Compound & Space group & Theory & Volume [Å³/atom] \\
\hline
Al$_2$NP & R3m, No. 160 & PBE+D3 & 15.0 \\